Relaxed structures from a DFT study of Au on Si's site at the perfect screw dislocation in Si (Fd-3m)

They can include metastable forms and reference structures, such as a clean host or a free molecule. Learned potentials proposed many of the starting structures, and made any amorphous part.

The defect in the dipole's cell (AuSi575, charge +1), relaxed in r2SCAN:
576
Lattice="20.3435 -18.8596 1.9249 19.8426 18.8596 -1.9245 0 0 15.3992" pbc="T T T"
Si 28.893 9.817 -0.95
Si 13.285 8.966 -0.698
Si 26.661 9.07 -0.729
Si 13.28 6.609 -0.63
Si 15.505 9.771 -0.555
Si 24.412 13.009 -0.57
Si 17.766 5.876 -0.462
Si 24.444 5.923 -0.53
Si 19.984 6.683 -0.45
Si 19.975 9.039 -0.492
Si 22.196 9.844 -0.533
Si 15.504 12.129 -0.521
Si 22.189 12.203 -0.48
Si 17.722 12.932 -0.442
Si 17.795 3.522 -0.322
Si 17.697 15.287 -0.308
Si 19.908 16.104 -0.286
Si 13.572 -0.451 0.049
Si 15.738 0.364 -0.03
Si 32.328 0.377 0.036
Si 39.044 0.386 0.017
Si 19.838 18.455 -0.037
Si 5.591 0.441 0.085
Si 24.653 -3.503 0.386
Si 13.505 -2.81 0.36
Si 5.484 2.786 0.361
Si 34.533 3.484 0.408
Si 26.881 -2.698 0.537
Si 28.919 0.538 0.476
Si 11.319 -3.699 0.647
Si 32.295 2.706 0.573
Si 7.717 3.509 0.608
Si 11.307 -6.018 0.722
Si 7.711 5.884 0.701
Si 29.146 -6.66 0.829
Si 30.021 6.677 0.857
Si 30.022 9.036 0.929
Si 9.056 -6.683 1.048
Si 9.926 6.653 1.045
Si 9.926 9.018 0.962
Si 31.353 -5.866 1.143
Si 31.338 -3.456 1.228
Si 27.776 5.987 1.163
Si 12.157 9.775 1.172
Si 25.547 9.849 1.241
Si 12.205 2.678 1.347
Si 27.762 3.653 1.254
Si 14.412 5.842 1.34
Si 25.545 12.215 1.305
Si 6.761 -2.664 1.382
Si 16.634 6.645 1.437
Si 23.327 6.706 1.405
Si 16.628 9.001 1.387
Si 23.32 9.064 1.375
Si 18.848 9.805 1.432
Si 14.379 12.917 1.388
Si 4.543 -3.487 1.505
Si 33.581 -2.79 1.53
Si 25.574 2.786 1.529
Si 14.427 3.485 1.489
Si 21.108 5.903 1.481
Si 18.839 12.161 1.477
Si 21.056 12.967 1.468
Si 10.284 -0.548 1.605
Si 18.92 2.736 1.636
Si 21.132 3.547 1.612
Si 21.026 15.321 1.61
Si 25.562 0.427 1.831
Si 23.379 -0.387 1.901
Si 33.483 -0.445 1.888
Si 2.188 0.415 1.912
Si 12.405 0.354 1.883
Si 18.995 0.386 1.899
Si 35.713 0.371 1.94
Si 16.787 -0.43 1.952
Si 6.672 -0.339 2.031
Si 19.15 -16.122 2.189
Si 21.364 -15.307 2.207
Si 21.284 -3.539 2.203
Si 16.834 -2.782 2.184
Si 23.498 -2.726 2.248
Si 21.345 -12.952 2.335
Si 19.092 -6.698 2.337
Si 21.312 -5.893 2.345
Si 14.621 -3.586 2.29
Si 35.655 2.713 2.285
Si 4.358 3.573 2.287
Si 16.884 -12.216 2.381
Si 23.565 -12.149 2.408
Si 16.876 -9.856 2.427
Si 23.565 -9.791 2.439
Si 19.1 -9.055 2.382
Si 14.634 -5.941 2.422
Si 14.657 -13.01 2.477
Si 25.792 -6.629 2.509
Si 10.153 -2.772 2.514
Si 12.415 -9.086 2.629
Si 25.786 -8.985 2.574
Si 12.418 -6.737 2.634
Si 28.047 -3.494 2.577
Si 31.154 3.52 2.603
Si 28.029 -5.863 2.697
Si 8.812 2.867 2.655
Si 31.155 5.879 2.72
Si 8.707 0.562 2.933
Si 28.812 0.602 2.947
Si 28.893 9.834 2.908
Si 7.934 -5.865 3.04
Si 11.059 5.848 3.037
Si 32.504 -6.724 3.081
Si 28.907 2.908 3.13
Si 13.278 8.999 3.147
Si 26.665 9.07 3.141
Si 7.944 -3.496 3.158
Si 30.249 -2.75 3.203
Si 11.062 3.482 3.18
Si 13.284 6.635 3.219
Si 26.666 6.709 3.152
Si 24.443 5.93 3.326
Si 15.504 9.781 3.293
Si 22.193 9.838 3.314
Si 15.497 12.138 3.326
Si 24.408 12.999 3.269
Si 34.71 -3.586 3.45
Si 17.759 5.869 3.385
Si 19.979 6.677 3.396
Si 19.972 9.033 3.355
Si 22.186 12.195 3.367
Si 17.716 12.94 3.408
Si 3.392 -2.719 3.487
Si 15.567 2.699 3.471
Si 17.784 3.513 3.522
Si 24.459 3.575 3.453
Si 17.692 15.295 3.545
Si 36.923 -2.783 3.557
Si 22.249 2.766 3.558
Si 19.903 16.107 3.569
Si 26.767 -0.338 3.747
Si 3.235 -0.379 3.827
Si 20.117 -0.402 3.846
Si 36.877 -0.432 3.812
Si 15.61 0.357 3.827
Si 22.313 0.416 3.813
Si 39.082 0.386 3.849
Si 19.83 18.456 3.844
Si 13.383 -0.457 3.93
Si 5.401 0.435 3.902
Si 32.509 0.373 3.917
Si 22.49 -16.095 4.106
Si 18.033 -15.34 4.15
Si 17.955 -3.566 4.123
Si 20.167 -2.753 4.098
Si 24.639 -3.489 4.237
Si 13.491 -2.801 4.209
Si 30.4 -0.55 4.188
Si 5.47 2.793 4.212
Si 18.008 -12.983 4.285
Si 24.686 -12.933 4.335
Si 20.229 -12.179 4.271
Si 20.222 -9.821 4.31
Si 22.444 -9.018 4.349
Si 15.758 -6.72 4.334
Si 22.439 -6.659 4.295
Si 17.977 -5.921 4.256
Si 34.523 3.498 4.272
Si 13.544 -12.228 4.45
Si 15.762 -9.077 4.369
Si 24.662 -5.852 4.389
Si 26.859 -2.67 4.355
Si 32.301 2.698 4.425
Si 26.909 -12.153 4.504
Si 13.542 -9.876 4.509
Si 26.91 -9.798 4.515
Si 11.259 -3.523 4.461
Si 7.656 3.682 4.495
Si 11.266 -5.898 4.559
Si 7.668 6 4.566
Si 29.148 -6.69 4.682
Si 30.017 6.671 4.707
Si 29.14 -9.048 4.758
Si 9.93 9.018 4.813
Si 30.021 9.031 4.776
Si 9.05 -6.663 4.907
Si 9.922 6.661 4.89
Si 31.4 -6.021 5
Si 27.798 5.914 5.047
Si 31.415 -3.7 5.063
Si 12.162 9.762 5.052
Si 25.533 9.869 5.089
Si 6.769 -2.696 5.204
Si 12.215 2.649 5.226
Si 27.796 3.55 5.152
Si 14.41 5.835 5.186
Si 16.626 9.001 5.235
Si 23.314 9.066 5.225
Si 25.532 12.224 5.157
Si 14.382 12.909 5.249
Si 4.547 -3.503 5.344
Si 14.435 3.471 5.342
Si 21.1 5.906 5.33
Si 16.633 6.641 5.287
Si 23.318 6.709 5.256
Si 18.849 9.805 5.281
Si 18.84 12.163 5.324
Si 21.061 12.971 5.317
Si 33.596 -2.81 5.381
Si 25.575 2.792 5.386
Si 8.686 0.531 5.456
Si 18.91 2.737 5.481
Si 21.121 3.551 5.46
Si 21.033 15.328 5.458
Si 33.669 -0.455 5.734
Si 6.565 -0.372 5.738
Si 18.979 0.386 5.721
Si 25.665 0.447 5.668
Si 16.787 -0.432 5.752
Si 23.45 -0.374 5.759
Si 2.193 0.413 5.814
Si 35.831 0.365 5.795
Si 12.303 0.325 5.877
Si 19.164 -16.124 6.036
Si 16.828 -2.782 6.023
Si 21.376 -15.314 6.054
Si 14.617 -3.59 6.135
Si 21.288 -3.531 6.057
Si 23.502 -2.717 6.105
Si 35.677 2.705 6.124
Si 4.355 3.57 6.143
Si 21.353 -12.959 6.185
Si 16.887 -12.206 6.234
Si 19.101 -9.049 6.235
Si 19.094 -6.693 6.191
Si 21.313 -5.887 6.197
Si 14.665 -13.005 6.337
Si 23.572 -12.157 6.258
Si 16.88 -9.85 6.281
Si 23.564 -9.802 6.287
Si 14.634 -5.944 6.263
Si 25.791 -9.021 6.417
Si 12.41 -6.724 6.437
Si 25.784 -6.66 6.35
Si 28.006 -3.514 6.391
Si 8.82 2.753 6.363
Si 12.41 -9.08 6.453
Si 28.009 -5.879 6.534
Si 10.163 -2.881 6.508
Si 31.121 3.494 6.457
Si 31.137 5.862 6.569
Si 30.363 -0.591 6.682
Si 10.268 -0.575 6.782
Si 28.89 9.824 6.754
Si 7.917 -5.86 6.899
Si 30.254 -2.902 6.904
Si 11.042 5.844 6.882
Si 32.512 -6.749 6.978
Si 7.915 -3.495 7.038
Si 11.029 3.476 7.003
Si 26.649 6.74 6.972
Si 13.286 8.961 7
Si 26.655 9.085 6.976
Si 28.909 2.773 7.074
Si 13.28 6.607 7.069
Si 15.504 9.771 7.146
Si 24.412 13.006 7.13
Si 17.766 5.877 7.237
Si 24.438 5.932 7.173
Si 19.985 6.682 7.25
Si 19.975 9.039 7.208
Si 22.197 9.843 7.168
Si 15.502 12.13 7.18
Si 22.188 12.202 7.22
Si 34.711 -3.596 7.303
Si 3.408 -2.721 7.332
Si 15.585 2.708 7.33
Si 24.447 3.578 7.302
Si 17.719 12.934 7.26
Si 36.918 -2.785 7.416
Si 22.237 2.769 7.403
Si 17.796 3.522 7.378
Si 17.692 15.289 7.396
Si 19.903 16.104 7.419
Si 32.388 0.321 7.595
Si 22.279 0.417 7.633
Si 3.359 -0.379 7.693
Si 13.576 -0.449 7.748
Si 20.078 -0.402 7.682
Si 26.646 -0.379 7.696
Si 36.874 -0.437 7.703
Si 15.743 0.366 7.669
Si 39.06 0.386 7.724
Si 19.826 18.454 7.681
Si 5.587 0.439 7.788
Si 20.154 -2.752 7.945
Si 28.758 0.545 7.941
Si 22.486 -16.094 7.968
Si 18.043 -15.336 7.995
Si 17.943 -3.563 7.97
Si 18.015 -12.983 8.131
Si 20.232 -12.179 8.117
Si 22.435 -6.667 8.144
Si 17.967 -5.919 8.106
Si 24.636 -3.512 8.084
Si 13.507 -2.808 8.06
Si 5.482 2.783 8.062
Si 34.524 3.474 8.102
Si 24.687 -12.934 8.195
Si 20.223 -9.824 8.158
Si 15.754 -9.077 8.22
Si 22.443 -9.023 8.196
Si 15.748 -6.721 8.186
Si 24.657 -5.869 8.233
Si 26.854 -2.705 8.215
Si 32.306 2.65 8.228
Si 13.527 -12.223 8.299
Si 11.32 -3.697 8.347
Si 7.715 3.506 8.309
Si 26.903 -12.136 8.402
Si 13.526 -9.859 8.356
Si 26.905 -9.787 8.391
Si 11.308 -6.015 8.423
Si 7.709 5.88 8.402
Si 29.142 -6.687 8.523
Si 29.142 -9.047 8.608
Si 30.015 6.676 8.558
Si 30.023 9.035 8.629
Si 9.924 6.648 8.747
Si 9.925 9.012 8.663
Si 9.056 -6.678 8.75
Si 31.367 -5.943 8.852
Si 31.369 -3.586 8.912
Si 27.765 6.005 8.876
Si 12.161 9.75 8.883
Si 25.547 9.852 8.95
Si 12.206 2.679 9.048
Si 27.753 3.686 8.952
Si 14.412 5.844 9.042
Si 25.545 12.217 9.008
Si 6.76 -2.664 9.083
Si 16.634 6.645 9.137
Si 23.326 6.709 9.111
Si 16.627 9.001 9.087
Si 23.32 9.066 9.077
Si 18.848 9.805 9.133
Si 14.375 12.911 9.093
Si 4.542 -3.489 9.205
Si 33.577 -2.809 9.224
Si 25.568 2.794 9.227
Si 14.427 3.486 9.19
Si 21.107 5.904 9.184
Si 18.838 12.16 9.177
Si 21.056 12.967 9.169
Si 10.287 -0.547 9.304
Si 18.921 2.737 9.339
Si 21.132 3.548 9.319
Si 21.024 15.321 9.312
Si 33.474 -0.464 9.529
Si 25.49 0.436 9.531
Si 23.33 -0.383 9.612
Si 2.179 0.413 9.624
Si 12.408 0.355 9.583
Si 18.997 0.387 9.608
Si 35.692 0.357 9.627
Si 16.788 -0.429 9.656
Si 6.672 -0.339 9.733
Si 19.156 -16.122 9.891
Si 21.367 -15.308 9.908
Si 21.276 -3.541 9.902
Si 16.835 -2.782 9.885
Si 23.484 -2.725 9.943
Si 21.346 -12.954 10.036
Si 19.089 -6.7 10.037
Si 21.307 -5.895 10.045
Si 14.622 -3.585 9.991
Si 35.652 2.702 9.976
Si 4.356 3.571 9.989
Si 16.882 -12.218 10.079
Si 23.564 -12.153 10.109
Si 16.876 -9.86 10.127
Si 23.561 -9.797 10.138
Si 19.098 -9.056 10.082
Si 14.634 -5.94 10.122
Si 14.659 -13.022 10.173
Si 25.781 -6.644 10.203
Si 28.019 -3.526 10.246
Si 10.154 -2.77 10.214
Si 12.415 -9.086 10.329
Si 25.78 -8.995 10.272
Si 12.419 -6.737 10.334
Si 31.155 3.483 10.265
Si 28.015 -5.886 10.383
Si 28.791 0.545 10.429
Si 8.812 2.867 10.356
Si 31.154 5.849 10.405
Si 8.709 0.562 10.633
Si 28.894 9.832 10.608
Si 7.934 -5.863 10.742
Si 11.059 5.849 10.74
Si 32.51 -6.76 10.789
Si 30.245 -2.852 10.815
Si 28.916 2.845 10.778
Si 7.946 -3.494 10.859
Si 11.061 3.482 10.882
Si 13.285 6.633 10.926
Si 26.669 6.71 10.866
Si 13.279 8.995 10.859
Si 26.667 9.07 10.852
Si 24.446 5.93 11.032
Si 15.505 9.779 10.996
Si 22.193 9.838 11.017
Si 15.497 12.136 11.028
Si 24.408 12.999 10.971
Si 34.698 -3.59 11.149
Si 17.759 5.869 11.086
Si 19.979 6.677 11.098
Si 19.972 9.033 11.056
Si 22.187 12.195 11.067
Si 17.716 12.939 11.109
Si 3.391 -2.72 11.188
Si 15.568 2.699 11.173
Si 17.784 3.513 11.225
Si 24.467 3.575 11.158
Si 17.688 15.296 11.245
Si 36.909 -2.785 11.263
Si 22.256 2.766 11.265
Si 19.9 16.107 11.27
Si 26.775 -0.338 11.388
Si 3.236 -0.38 11.53
Si 36.817 -0.436 11.529
Si 15.61 0.357 11.53
Si 22.313 0.417 11.538
Si 19.821 18.457 11.543
Si 30.343 -0.66 11.649
Si 13.384 -0.457 11.631
Si 20.118 -0.4 11.563
Si 32.44 0.339 11.559
Si 5.402 0.435 11.604
Si 39.041 0.381 11.567
Si 22.488 -16.096 11.809
Si 18.027 -15.345 11.848
Si 17.956 -3.567 11.825
Si 20.168 -2.753 11.802
Si 24.631 -3.491 11.924
Si 13.492 -2.801 11.909
Si 5.47 2.794 11.913
Si 18.006 -12.988 11.983
Si 24.684 -12.934 12.036
Si 20.226 -12.181 11.971
Si 20.22 -9.823 12.01
Si 22.443 -9.019 12.048
Si 15.758 -6.723 12.034
Si 22.437 -6.66 11.994
Si 17.976 -5.922 11.957
Si 26.846 -2.665 12.017
Si 34.51 3.483 11.96
Si 13.539 -12.238 12.142
Si 15.759 -9.081 12.068
Si 24.66 -5.852 12.083
Si 32.288 2.673 12.102
Si 26.908 -12.155 12.205
Si 13.54 -9.885 12.207
Si 26.907 -9.8 12.214
Si 11.26 -3.523 12.161
Si 7.656 3.683 12.196
Si 11.267 -5.898 12.258
Si 7.669 6.003 12.267
Si 29.14 -6.692 12.376
Si 30.024 6.654 12.396
Si 29.136 -9.051 12.459
Si 9.929 9.026 12.515
Si 30.022 9.018 12.471
Si 9.052 -6.664 12.608
Si 9.922 6.666 12.591
Si 31.394 -6.048 12.701
Si 31.397 -3.724 12.721
Si 27.818 5.869 12.741
Si 27.833 3.484 12.832
Si 12.158 9.774 12.761
Si 25.534 9.87 12.793
Si 6.771 -2.695 12.903
Si 12.215 2.649 12.926
Si 14.411 5.832 12.89
Si 16.628 8.999 12.935
Si 23.315 9.065 12.927
Si 25.532 12.225 12.86
Si 4.549 -3.503 13.044
Si 14.435 3.469 13.044
Si 21.101 5.906 13.032
Si 16.633 6.64 12.987
Si 23.319 6.708 12.958
Si 18.85 9.805 12.981
Si 18.843 12.162 13.023
Si 14.382 12.911 12.951
Si 21.062 12.971 13.016
Si 33.572 -2.822 13.085
Si 25.598 2.778 13.082
Si 8.688 0.531 13.154
Si 18.913 2.737 13.183
Si 21.125 3.551 13.162
Si 21.036 15.328 13.155
Si 6.569 -0.372 13.437
Si 18.978 0.385 13.43
Si 25.746 0.438 13.364
Si 33.516 -0.475 13.455
Si 16.786 -0.433 13.457
Si 23.504 -0.372 13.467
Si 2.188 0.414 13.513
Si 35.729 0.353 13.525
Si 12.302 0.324 13.577
Si 19.155 -16.126 13.736
Si 16.828 -2.783 13.725
Si 21.37 -15.316 13.755
Si 14.617 -3.591 13.835
Si 21.297 -3.528 13.758
Si 23.516 -2.716 13.805
Si 35.654 2.7 13.823
Si 4.355 3.574 13.843
Si 21.351 -12.958 13.884
Si 16.881 -12.212 13.931
Si 19.1 -9.05 13.934
Si 19.096 -6.692 13.891
Si 21.317 -5.885 13.897
Si 14.659 -13.016 14.031
Si 23.573 -12.154 13.959
Si 16.878 -9.854 13.979
Si 23.567 -9.795 13.987
Si 25.789 -6.643 14.048
Si 14.633 -5.946 13.962
Si 12.409 -9.086 14.149
Si 25.798 -9.011 14.116
Si 12.409 -6.728 14.135
Si 27.981 -3.477 14.063
Si 8.821 2.754 14.062
Si 28.024 -5.862 14.235
Si 10.163 -2.881 14.207
Au 30.323 -0.458 14.179
Si 31.151 3.505 14.151
Si 31.146 5.87 14.267
Si 30.234 -2.875 14.53
Si 10.267 -0.576 14.482
Si 7.918 -5.861 14.599
Si 11.043 5.845 14.581
Si 32.504 -6.728 14.689
Si 7.915 -3.495 14.737
Si 11.03 3.477 14.702
Si 26.66 6.717 14.659
Si 28.969 2.732 14.774
Si 34.7 -3.594 15.004
Si 3.411 -2.72 15.03
Si 15.584 2.706 15.03
Si 24.462 3.567 14.996
Si 36.912 -2.787 15.117
Si 22.248 2.765 15.101
Si 22.309 0.412 15.331
Si 3.365 -0.377 15.386
Si 20.096 -0.402 15.383
Si 26.793 -0.373 15.401
Si 36.847 -0.438 15.399
Si 20.161 -2.752 15.645
Si 22.485 -16.092 15.667
Si 18.029 -15.345 15.694
Si 17.948 -3.562 15.67
Si 18.007 -12.988 15.83
Si 20.228 -12.182 15.816
Si 22.441 -6.662 15.844
Si 17.969 -5.918 15.805
Si 24.689 -12.929 15.895
Si 20.223 -9.824 15.856
Si 15.755 -9.076 15.919
Si 22.446 -9.019 15.896
Si 15.749 -6.719 15.885
Si 24.668 -5.862 15.936
Si 13.533 -12.219 15.994
Si 26.906 -12.127 16.102
Si 13.528 -9.856 16.054
Si 26.91 -9.774 16.092
Si 29.147 -9.03 16.31
